{"compound": "cubic ordered PbTe₀.₇₅S₀.₂₅", "space_group": "Pm3̄m, cubic", "method": "PBE", "remark": "doubtful: it includes the strain energy of another functional's geometry", "excess enthalpy over a mechanical mixture of Fm3̄m PbTe and Fm3̄m PbS [meV atom⁻¹]": 57.51}
{"compound": "rhombohedral Li₆SbBi", "space_group": "R3̄m, rhombohedral", "system": "substitutional tellurium impurity at the bismuth site (Te_Bi), biaxially strained by -0.5% in the (0001) plane ({111} in cubic notation), substituted fraction 1/4", "method": "PBEsol", "unit-cell parameter a [Å]": 4.621, "lattice constant c [Å]": 22.90, "doped-site bond distance d_avg, averaged over the 8 nearest neighbours [Å]": 2.866, "relative change in volume per atom [%]": 0.257}
{"compound": "L21 AlCo₂V", "system": "neutral cobalt vacancy (Vac_Co), supercell of 32 atoms", "method": "PBEsol", "remark": "doubtful: the average over energy may be far from the value at the Fermi level itself, and can even change the other way", "spin polarisation near the Fermi level [%]": 50.04}
{"compound": "diamond cubic Si", "space_group": "Fd-3m", "system": "(110) surface, 9.6 Å film, hydrogen-capped", "method": "HSE06@PBE", "calculated minimum direct band gap [eV]": 1.681, "measured": "bulk Si (Fd-3m): smallest direct gap 3.4 eV (298 K, at Γ)"}
{"compound": "cubic aluminum nitride(1 1 0) slab", "space_group": "F4̄3m, cubic", "system": "6.2 Å thin film", "method": "revPBE+D3(BJ)", "IP [eV]": 5.56, "measured": "AlN (P63mc): ionisation energy 9.5 eV (air-exposed epitaxial film, unchanged after sputter and anneal, synchrotron ARUPS)"}
{"compound": "monoclinic NbTaSc₂O₈", "space_group": "C2, monoclinic", "method": "PBE", "remark": "doubtful", "reciprocal of the direction-averaged inverse hole effective mass [m₀]": 2.586}
{"compound": "tetragonal TiTaCN", "space_group": "P4/mmm, tetragonal", "system": "neutral tantalum vacancy (V_Ta), 32-atom cell, μ_i = μ_i(pure element)", "method": "PET-OMat-S (machine-learned potential)", "ΔE_f [eV]": 2.35}
{"compound": "trigonal In₄TeSe₂S", "space_group": "P3m1, trigonal", "system": "substitutional zinc impurity at the indium site (Zn_In) (site 1 of 4), 1-in-16 replacement", "method": "PBE+D3(BJ)", "substitutional energy [eV]": 0.57}
{"compound": "WGeSi", "space_group": "Cm", "method": "PBE", "D(E) averaged from about 0.4 eV below to about 0.4 eV above E_F [states/eV per atom]": 0.215}
{"compound": "tetragonal niobium dioxide (NbO₂)", "space_group": "I4₁/a, tetragonal", "system": "substitutional tantalum impurity at the niobium site (Ta_Nb), 1-in-8 replacement", "method": "PBEsol", "substitutional energy [eV]": -0.16}
{"compound": "HgZnSSe", "space_group": "P3m1", "system": "(11-20) surface, 6.1 Å film", "method": "HSE06", "calculated minimum direct band gap [eV]": 2.514}
{"compound": "monoclinic Ni₂IrCoSi₄", "space_group": "P2₁/m, monoclinic", "method": "r2SCAN", "calculated E_g [eV]": 0.00}
{"compound": "PbScAlSnO6", "space_group": "R3", "method": "HSE06", "calculated E_g [eV]": 3.60}
{"compound": "La7Sc", "space_group": "P-6m2", "method": "PET-OMat-S (machine-learned potential)", "bulk modulus [GPa]": 25}
{"compound": "tetragonal niobium arsenide (NbAs)", "space_group": "I4₁md, tetragonal", "system": "(1 0 0) face, 3.4 Å thin film", "method": "HSE06", "calculated minimum direct band gap [eV]": 0.169}
{"compound": "rhombohedral Al₃GaMg₂O₈", "space_group": "R3̄m, rhombohedral", "system": "neutral oxygen vacancy (V_O) (next to 3 Al and 1 Mg), 28-atom cell, μ_i = μ_i(pure element)", "method": "MACE-MPA-0 (machine-learned potential)", "ΔE_f [eV]": 7.82}